Relaxed structures from a DFT study of interstitial Na at the Cd core of the Frank partial of interstitial type in CdTe (F-43m)

They can include metastable forms and reference structures, such as a clean host or a free molecule. Learned potentials proposed many of the starting structures, and made any amorphous part.

The host after the guest has left (312 Cd and 312 Te atoms), relaxed in r2SCAN:
624
Lattice="24.1519 -24.6526 0.0031 23.9229 24.6526 -0.1369 0 0 18.5481" pbc="T T T"
Cd 28.082 -7.084 -0.053
Te 28.167 -4.244 -0.054
Te 31.128 -0.448 -0.076
Cd 25.383 0.464 -0.052
Te 44.289 1.399 -0.126
Cd 41.622 2.255 -0.089
Te 25.34 3.322 -0.065
Te 33.612 3.419 -0.103
Cd 28.079 4.238 -0.073
Te 41.378 5.056 -0.103
Cd 35.723 5.221 -0.098
Te 19.879 7.128 -0.066
Te 28.065 7.108 -0.082
Cd 22.6 8.014 -0.076
Te 35.991 8.025 -0.112
Cd 30.728 8.166 -0.084
Cd 38.535 9.334 -0.1
Te 22.692 10.868 -0.087
Te 30.774 11.044 -0.097
Te 14.674 11.599 -0.068
Cd 25.378 11.815 -0.093
Cd 33.321 12.348 -0.088
Te 25.434 14.661 -0.102
Cd 28.079 15.691 -0.104
Te 28.089 18.523 -0.112
Cd 25.436 -22.217 0.025
Te 25.284 -19.394 0.006
Cd 20.067 -18.521 0.016
Cd 27.923 -18.422 -0.005
Te 20.01 -15.71 0.007
Te 27.932 -15.606 -0.01
Cd 30.625 -14.763 -0.014
Cd 22.642 -14.653 -0.007
Te 14.716 -12.489 0.037
Te 30.645 -11.947 -0.029
Te 22.658 -11.821 -0.012
Cd 33.416 -11.364 -0.032
Cd 17.288 -11.239 0.013
Cd 25.326 -10.836 -0.024
Te 9.537 -9.461 0.029
Te 33.383 -8.509 -0.045
Te 17.396 -8.396 0.007
Cd 12.086 -8.15 0.045
Te 25.378 -7.999 -0.033
Cd 19.975 -7.154 -0.013
Cd 6.782 -5.068 0.036
Te 20.006 -4.296 -0.018
Cd 22.685 -3.297 -0.034
Te 6.718 -2.251 0.022
Cd 4.053 -1.368 0.019
Te 22.651 -0.442 -0.045
Cd 17.076 0.306 -0.031
Te 3.921 1.45 -0.008
Te 17.03 3.315 0.019
Cd 19.759 4.245 -0.04
Te 9.062 5.272 -0.041
Te 11.872 8.55 0.029
Cd 14.716 8.736 -0.038
Te 12.254 -5.322 0.067
Cd 11.836 5.794 0.306
Cd 37.38 1.693 1.638
Cd 40.612 -1.367 2.008
Te 8.082 1.575 2.027
Te 43.204 -2.359 2.133
Cd 13.692 -1.02 2.1
Cd 29.581 0.408 2.102
Cd 32.175 4.356 2.126
Te 37.484 -9.113 2.22
Te 40.329 -5.894 2.152
Cd 34.968 -4.579 2.189
Te 32.185 -4.451 2.22
Cd 8.078 -1.221 2.245
Te 40.201 1.378 2.189
Cd 5.382 2.412 2.202
Cd 45.46 2.393 2.23
Te 29.484 3.307 2.23
Te 12.869 4.102 2.245
Cd 23.924 4.229 2.244
Te 37.316 4.457 2.171
Cd 39.881 5.706 2.198
Te 23.973 7.085 2.237
Te 32.102 7.272 2.238
Cd 26.676 8.035 2.221
Te 26.743 10.892 2.217
Te 18.673 11.057 2.246
Te 34.719 11.545 2.229
Cd 21.399 11.859 2.237
Cd 29.387 11.967 2.196
Cd 13.372 12.679 2.246
Te 21.444 14.698 2.226
Te 29.468 14.816 2.2
Cd 24.128 15.618 2.222
Cd 16.143 15.941 2.201
Cd 32.064 15.999 2.203
Te 24.131 18.453 2.214
Cd 18.906 19.481 2.183
Cd 26.775 19.452 2.212
Cd 24.133 23.247 2.229
Te 24.177 -23.239 2.324
Te 21.375 -19.443 2.341
Te 29.208 -19.43 2.295
Cd 24.001 -18.413 2.325
Te 16.011 -16.113 2.343
Te 31.935 -15.743 2.294
Te 23.967 -15.589 2.315
Cd 18.598 -14.918 2.33
Cd 26.625 -14.62 2.302
Te 34.71 -12.361 2.311
Te 18.678 -12.081 2.324
Te 26.656 -11.792 2.297
Cd 21.287 -10.924 2.308
Cd 29.359 -10.923 2.288
Te 21.351 -8.077 2.3
Te 29.391 -8.087 2.276
Cd 15.978 -7.533 2.297
Cd 32.126 -7.341 2.26
Cd 24.021 -7.067 2.288
Te 8.248 -5.824 2.323
Te 16.039 -4.676 2.251
Te 24.082 -4.22 2.276
Cd 18.598 -3.397 2.301
Cd 26.791 -3.282 2.254
Te 18.525 -0.513 2.292
Te 26.812 -0.436 2.252
Te 35.387 -0.295 2.338
Cd 21.228 0.471 2.26
Te 21.183 3.333 2.271
Cd 15.661 4.569 2.262
Cd 7.705 6.103 2.293
Te 15.86 7.484 2.27
Cd 18.614 8.2 2.257
Cd 34.587 8.689 2.256
Cd 13.315 -11.74 2.369
Te 13.46 -8.9 2.383
Cd 10.827 -4.577 2.376
Te 2.85 -2.367 2.36
Cd 10.552 9.466 2.381
Te 10.891 -1.739 2.463
Cd 36.954 -1.462 4.311
Cd 39.132 -4.957 4.52
Te 39.559 -2.195 4.504
Cd 44.327 -1.405 4.531
Te 30.943 -0.484 4.537
Cd 25.363 0.475 4.538
Te 44.154 1.402 4.519
Te 4.012 1.466 4.504
Cd 41.481 2.312 4.511
Cd 28.061 4.248 4.516
Te 41.329 5.095 4.541
Cd 11.796 5.462 4.46
Te 28.049 7.118 4.537
Te 36.01 7.844 4.549
Cd 30.677 8.244 4.493
Cd 38.505 9.262 4.527
Te 22.71 10.863 4.549
Te 30.755 11.103 4.52
Cd 25.399 11.81 4.541
Cd 33.312 12.382 4.523
Te 25.458 14.657 4.53
Cd 20.147 15.697 4.538
Cd 28.109 15.682 4.526
Te 20.154 18.52 4.529
Te 28.133 18.521 4.511
Cd 22.828 19.435 4.528
Te 22.822 22.269 4.521
Cd 25.517 -22.219 4.574
Te 25.308 -19.397 4.627
Cd 27.946 -18.42 4.613
Te 20.006 -15.714 4.649
Te 27.938 -15.602 4.612
Cd 30.626 -14.745 4.593
Cd 22.636 -14.647 4.633
Te 30.659 -11.926 4.605
Te 22.66 -11.815 4.628
Cd 33.421 -11.29 4.62
Cd 17.278 -11.236 4.632
Cd 25.329 -10.829 4.617
Te 17.378 -8.388 4.611
Te 33.418 -8.441 4.58
Te 25.388 -7.99 4.608
Cd 36.229 -8.047 4.562
Cd 19.968 -7.174 4.616
Cd 28.09 -7.067 4.601
Te 36.277 -5.155 4.59
Cd 6.824 -5.046 4.623
Te 20.014 -4.315 4.598
Te 28.186 -4.221 4.573
Cd 14.722 -3.92 4.638
Cd 30.936 -3.356 4.593
Cd 22.688 -3.302 4.586
Te 6.858 -2.217 4.591
Cd 4.179 -1.349 4.637
Te 22.646 -0.448 4.567
Cd 17.129 0.406 4.619
Cd 33.646 0.505 4.649
Cd 8.975 2.372 4.559
Te 25.331 3.328 4.56
Te 16.989 3.357 4.579
Te 33.457 3.436 4.583
Cd 19.748 4.243 4.582
Cd 35.862 4.954 4.554
Te 8.984 5.177 4.616
Te 19.888 7.126 4.574
Cd 22.615 8.008 4.562
Te 11.857 8.308 4.632
Cd 14.668 8.71 4.57
Te 14.633 11.572 4.571
Cd 17.411 12.138 4.56
Te 17.408 14.972 4.552
Cd 20.039 -18.527 4.652
Te 14.73 -12.547 4.663
Te 9.527 -9.433 4.666
Cd 12.057 -8.087 4.693
Te 14.601 -1.064 4.689
Te 12.163 -5.254 4.765
Te 11.718 1.772 4.955
Cd 11.569 -1.089 5.091
Te 35.344 -0.976 6.524
Cd 29.456 0.468 6.815
Te 7.675 1.415 6.823
Cd 45.539 2.384 6.77
Cd 32.042 4.53 6.837
Te 32.054 7.397 6.823
Cd 34.586 8.727 6.821
Te 34.712 11.573 6.833
Te 21.447 14.692 6.848
Te 29.466 14.807 6.849
Cd 24.133 15.612 6.844
Cd 32.052 16.009 6.846
Te 24.151 18.448 6.826
Cd 26.799 19.451 6.823
Cd 24.162 23.261 6.791
Te 24.266 -23.221 6.902
Te 21.389 -19.453 6.95
Te 29.211 -19.382 6.943
Cd 24.009 -18.416 6.939
Te 31.919 -15.701 6.923
Te 23.979 -15.592 6.943
Cd 26.64 -14.627 6.935
Te 34.712 -12.4 6.913
Te 26.661 -11.797 6.931
Cd 21.283 -10.92 6.946
Cd 29.361 -10.919 6.925
Te 37.478 -9.114 6.892
Te 21.342 -8.073 6.937
Te 29.413 -8.082 6.912
Cd 32.166 -7.342 6.914
Cd 24.012 -7.066 6.921
Te 40.29 -5.861 6.926
Cd 43.027 -5.178 6.867
Te 16.124 -4.742 6.936
Te 32.21 -4.468 6.897
Te 24.067 -4.219 6.909
Cd 34.981 -3.812 6.858
Cd 18.644 -3.381 6.915
Cd 26.782 -3.297 6.887
Te 2.881 -2.364 6.927
Te 43.128 -2.364 6.889
Te 18.573 -0.505 6.912
Te 26.738 -0.444 6.866
Cd 21.263 0.477 6.89
Te 40.268 1.306 6.851
Cd 5.071 2.464 6.906
Te 21.179 3.338 6.899
Te 29.423 3.344 6.863
Cd 23.921 4.23 6.879
Te 37.352 4.44 6.927
Cd 39.879 5.747 6.88
Cd 7.723 6.161 6.922
Te 23.986 7.084 6.878
Te 15.837 7.473 6.903
Cd 26.69 8.031 6.864
Cd 18.611 8.195 6.89
Cd 10.554 9.408 6.919
Te 26.749 10.887 6.86
Te 18.67 11.051 6.874
Cd 21.4 11.852 6.864
Cd 29.395 11.956 6.856
Cd 13.366 12.681 6.893
Cd 16.131 15.977 6.888
Te 16.008 -16.081 6.995
Cd 18.599 -14.897 6.963
Te 18.668 -12.061 6.956
Cd 13.322 -11.749 6.966
Te 13.472 -8.914 6.984
Cd 16.009 -7.592 6.954
Te 8.191 -5.814 6.973
Cd 8.099 -1.393 6.98
Cd 15.927 4.525 6.97
Cd 10.725 -4.5 7.104
Cd 40.486 -1.481 7.121
Te 12.997 4.716 7.114
Te 10.775 -1.727 7.616
Te 12.019 2.138 7.665
Cd 37.78 1.87 8.04
Te 14.562 -0.907 8.826
Cd 9.226 2.535 8.824
Cd 33.251 0.801 9.014
Te 44.346 1.386 9.116
Cd 41.693 2.257 9.072
Te 41.394 5.048 9.15
Te 22.956 22.249 9.134
Te 30.647 -11.943 9.244
Cd 33.42 -11.36 9.239
Cd 25.326 -10.839 9.249
Te 33.383 -8.509 9.223
Te 25.374 -8.002 9.239
Cd 36.165 -7.989 9.187
Cd 28.077 -7.092 9.228
Te 36.127 -5.131 9.154
Cd 38.958 -4.737 9.196
Te 28.142 -4.246 9.214
Cd 14.703 -3.747 9.169
Cd 30.885 -3.39 9.212
Cd 22.684 -3.301 9.231
Te 38.746 -1.963 9.21
Cd 44.492 -1.423 9.156
Te 30.719 -0.51 9.192
Te 22.64 -0.446 9.221
Cd 17.084 0.307 9.242
Cd 25.363 0.47 9.206
Te 25.319 3.323 9.206
Te 33.393 3.828 9.215
Cd 19.769 4.242 9.231
Cd 28.04 4.253 9.196
Te 9.063 5.273 9.233
Cd 35.83 5.255 9.178
Te 19.889 7.126 9.207
Te 28.056 7.117 9.19
Cd 22.613 8.008 9.195
Te 35.974 8.072 9.195
Cd 30.704 8.205 9.19
Cd 14.716 8.741 9.235
Cd 38.521 9.356 9.167
Te 22.703 10.863 9.185
Te 30.767 11.076 9.177
Te 14.673 11.605 9.203
Cd 25.392 11.806 9.177
Cd 17.451 12.151 9.201
Cd 33.319 12.365 9.156
Te 25.443 14.652 9.167
Te 17.442 14.978 9.194
Cd 20.182 15.692 9.175
Cd 28.091 15.676 9.164
Te 20.199 18.51 9.164
Te 28.096 18.511 9.155
Cd 22.872 19.42 9.152
Cd 25.435 -22.218 9.269
Te 25.287 -19.394 9.263
Cd 20.077 -18.521 9.27
Cd 27.925 -18.421 9.261
Te 20.016 -15.711 9.274
Te 27.934 -15.604 9.258
Cd 30.626 -14.758 9.258
Cd 22.646 -14.653 9.262
Te 14.714 -12.47 9.31
Te 22.658 -11.822 9.26
Cd 17.29 -11.232 9.282
Te 9.535 -9.446 9.291
Te 17.395 -8.391 9.279
Cd 12.088 -8.144 9.312
Cd 19.975 -7.153 9.257
Te 12.256 -5.316 9.338
Cd 6.787 -5.073 9.304
Te 20.004 -4.295 9.252
Te 6.722 -2.255 9.291
Cd 4.059 -1.369 9.285
Te 3.921 1.449 9.251
Te 17.038 3.316 9.291
Te 11.873 8.553 9.3
Cd 35.854 0.31 9.365
Cd 11.836 5.797 9.581
Cd 37.805 1.756 10.919
Cd 40.499 -1.459 11.303
Te 8.073 1.574 11.298
Te 43.141 -2.366 11.43
Cd 13.696 -1.017 11.373
Te 37.473 -9.104 11.489
Te 29.389 -8.093 11.55
Cd 32.14 -7.36 11.535
Te 40.286 -5.826 11.467
Cd 43.034 -5.177 11.473
Te 16.039 -4.669 11.525
Te 32.186 -4.494 11.517
Te 24.063 -4.226 11.548
Cd 35.001 -3.965 11.526
Cd 26.773 -3.305 11.539
Cd 8.081 -1.223 11.515
Te 26.724 -0.452 11.544
Cd 21.237 0.468 11.542
Te 40.52 1.354 11.47
Cd 5.369 2.41 11.472
Cd 45.504 2.402 11.467
Te 21.184 3.329 11.549
Te 29.411 3.344 11.541
Te 12.87 4.102 11.517
Cd 23.923 4.226 11.535
Te 37.39 4.541 11.509
Cd 15.663 4.567 11.534
Cd 39.966 5.771 11.463
Te 23.978 7.081 11.516
Te 15.863 7.481 11.539
Cd 26.681 8.032 11.511
Cd 18.617 8.194 11.528
Cd 34.537 8.779 11.518
Te 26.748 10.888 11.496
Te 18.68 11.051 11.518
Te 34.695 11.616 11.504
Cd 21.406 11.853 11.508
Cd 29.393 11.964 11.491
Cd 13.369 12.692 11.512
Te 21.453 14.691 11.498
Te 29.473 14.814 11.48
Cd 24.137 15.609 11.491
Cd 16.12 16.011 11.488
Cd 32.068 16 11.475
Te 24.145 18.443 11.481
Cd 26.788 19.445 11.48
Cd 24.146 23.242 11.488
Te 24.213 -23.243 11.583
Te 21.394 -19.439 11.594
Te 29.202 -19.431 11.565
Cd 24.02 -18.413 11.588
Te 16.031 -16.065 11.607
Te 31.933 -15.747 11.565
Te 23.974 -15.59 11.584
Cd 18.627 -14.896 11.6
Cd 26.631 -14.622 11.573
Te 34.709 -12.365 11.582
Te 18.682 -12.064 11.597
Te 26.654 -11.796 11.569
Cd 13.314 -11.716 11.639
Cd 21.293 -10.919 11.58
Cd 29.356 -10.925 11.562
Te 21.345 -8.074 11.573
Cd 15.979 -7.525 11.57
Cd 24.016 -7.072 11.561
Te 8.251 -5.823 11.594
Cd 10.83 -4.576 11.649
Cd 18.6 -3.395 11.574
Te 2.862 -2.374 11.627
Te 18.531 -0.512 11.568
Cd 29.434 0.473 11.554
Cd 32.038 4.495 11.589
Cd 7.7 6.1 11.566
Te 32.048 7.379 11.56
Te 13.456 -8.88 11.658
Te 10.894 -1.737 11.734
Cd 10.551 9.464 11.654
Te 35.152 -1.095 11.836
Cd 11.791 5.459 13.732
Cd 36.187 -8.058 13.819
Te 36.193 -5.205 13.812
Cd 38.988 -4.859 13.797
Cd 30.894 -3.42 13.842
Te 39.317 -2.083 13.8
Cd 44.353 -1.424 13.779
Cd 33.512 0.352 13.759
Te 44.299 1.39 13.8
Te 4.008 1.465 13.781
Cd 8.964 2.369 13.832
Cd 41.681 2.353 13.826
Te 33.489 3.361 13.828
Cd 35.724 5.137 13.756
Te 41.407 5.123 13.794
Te 19.889 7.121 13.847
Te 28.037 7.119 13.841
Cd 22.615 8.004 13.839
Te 35.962 7.958 13.818
Cd 14.667 8.703 13.838
Cd 38.522 9.282 13.792
Te 22.713 10.858 13.823
Te 30.748 11.11 13.831
Te 14.634 11.563 13.83
Cd 25.401 11.808 13.818
Cd 17.409 12.141 13.823
Cd 33.297 12.405 13.822
Te 25.464 14.654 13.805
Te 17.412 14.974 13.803
Cd 20.151 15.692 13.807
Cd 28.113 15.682 13.804
Te 20.17 18.514 13.795
Te 28.139 18.521 13.785
Cd 22.845 19.426 13.792
Te 22.848 22.258 13.783
Cd 25.509 -22.223 13.858
Te 25.3 -19.401 13.905
Cd 20.113 -18.501 13.922
Cd 27.939 -18.432 13.888
Te 20.029 -15.695 13.921
Te 27.929 -15.614 13.887
Cd 30.617 -14.764 13.865
Cd 22.659 -14.638 13.906
Te 14.723 -12.529 13.935
Te 30.644 -11.948 13.877
Te 22.661 -11.81 13.902
Cd 33.407 -11.325 13.897
Cd 17.277 -11.229 13.905
Cd 25.33 -10.833 13.89
Te 33.387 -8.485 13.86
Te 17.375 -8.382 13.886
Te 25.375 -7.997 13.882
Cd 19.967 -7.173 13.892
Cd 28.078 -7.087 13.872
Cd 6.832 -5.049 13.898
Te 20.01 -4.314 13.875
Te 28.141 -4.243 13.861
Cd 14.722 -3.916 13.915
Cd 22.684 -3.305 13.869
Te 6.866 -2.219 13.864
Cd 4.188 -1.35 13.903
Te 22.641 -0.451 13.86
Te 30.823 -0.531 13.865
Cd 37.007 -0.541 13.915
Cd 17.13 0.404 13.895
Cd 25.359 0.47 13.877
Te 25.317 3.324 13.86
Te 16.988 3.355 13.853
Cd 19.748 4.239 13.86
Cd 28.039 4.25 13.882
Te 8.979 5.173 13.889
Te 11.854 8.305 13.905
Cd 30.661 8.254 13.87
Te 9.521 -9.414 13.951
Cd 12.058 -8.081 13.975
Te 12.162 -5.248 14.043
Te 14.6 -1.06 13.964
Cd 37.495 2.209 14.004
Te 11.708 1.769 14.226
Cd 11.565 -1.092 14.366
Cd 34.942 -3.886 16.02
Te 35.069 -1.03 15.99
Te 37.492 -9.148 16.125
Te 40.303 -5.849 16.114
Cd 43.041 -5.165 16.12
Te 43.157 -2.352 16.147
Te 7.669 1.415 16.101
Te 40.334 1.409 16.105
Cd 45.557 2.395 16.109
Te 37.388 4.557 16.073
Cd 39.976 5.789 16.121
Te 32.081 7.27 16.125
Cd 34.528 8.739 16.131
Te 26.742 10.892 16.145
Te 18.669 11.046 16.136
Te 34.701 11.579 16.121
Cd 21.398 11.85 16.133
Te 21.451 14.689 16.117
Te 29.462 14.816 16.137
Cd 24.135 15.611 16.115
Cd 16.137 15.986 16.13
Cd 32.051 16.011 16.14
Te 24.159 18.446 16.098
Cd 26.804 19.454 16.094
Cd 24.179 23.263 16.052
Te 24.28 -23.22 16.203
Te 21.395 -19.446 16.248
Te 29.204 -19.386 16.222
Cd 24.017 -18.418 16.226
Te 31.915 -15.708 16.198
Te 23.978 -15.594 16.224
Cd 18.622 -14.88 16.235
Cd 26.639 -14.635 16.212
Te 34.711 -12.41 16.194
Te 18.671 -12.048 16.229
Te 26.652 -11.806 16.208
Cd 21.288 -10.914 16.222
Cd 29.352 -10.938 16.197
Te 21.342 -8.069 16.214
Te 29.395 -8.104 16.185
Cd 16.007 -7.594 16.232
Cd 32.146 -7.364 16.183
Cd 24.013 -7.064 16.2
Te 16.123 -4.743 16.213
Te 32.166 -4.504 16.169
Te 24.064 -4.218 16.191
Cd 18.643 -3.383 16.194
Cd 26.776 -3.29 16.191
Te 2.895 -2.362 16.198
Cd 40.546 -1.382 16.223
Te 18.569 -0.507 16.192
Te 26.784 -0.442 16.178
Cd 21.259 0.475 16.18
Cd 5.062 2.459 16.187
Te 21.172 3.336 16.181
Te 29.467 3.305 16.16
Cd 23.913 4.23 16.179
Cd 32.153 4.353 16.242
Cd 15.924 4.523 16.243
Cd 7.717 6.154 16.197
Te 23.976 7.085 16.162
Te 15.833 7.47 16.175
Cd 26.677 8.036 16.163
Cd 18.607 8.191 16.159
Cd 10.55 9.399 16.195
Cd 29.385 11.969 16.159
Cd 13.37 12.653 16.158
Te 16.026 -16.051 16.258
Cd 13.319 -11.754 16.25
Te 13.47 -8.918 16.263
Te 8.189 -5.812 16.257
Cd 8.097 -1.392 16.257
Cd 29.544 0.409 16.324
Cd 10.723 -4.499 16.384
Te 12.993 4.714 16.386
Te 10.773 -1.726 16.892
Te 12.015 2.135 16.935
Cd 37.811 2.043 17.349
Te 14.556 -0.911 18.1
Cd 9.226 2.534 18.097
Cd 36.616 -0.324 18.21
Te 36.175 -5.22 18.314
Cd 36.183 -8.091 18.423
Cd 38.991 -4.88 18.423
Cd 14.701 -3.751 18.445
Cd 30.864 -3.233 18.424
Te 38.942 -2.07 18.422
Cd 44.533 -1.4 18.4
Te 17.449 14.967 18.434
Cd 20.186 15.693 18.441
Te 20.204 18.513 18.42
Cd 22.877 19.424 18.419
Te 22.983 22.253 18.401
Cd 17.453 12.14 18.462
